Calculated properties

trigonal Hf6O (space group No. 162) by r2SCAN-L => calculated energy gap 0.00 eV